clean (111) surface of iridium, surface Ir atom (bonded to 9 Ir, and to F of the adsorbate; level with the adsorbate-free surface's top heavy atom; one of 2 alike) beside intact adsorbed TiF4, surface coverage 0.98 nm⁻² by PBEsol ΔSCF on r2SCAN+rVV10 geometries (remark: its lab check passed, but had no case like this) => binding energy E_b of the iridium 4f7/2 level with respect to the Fermi energy after calibration to one experimental line 60.69 eV, ΔBE(Ir 4f7/2) vs. the substrate peak -0.12 eV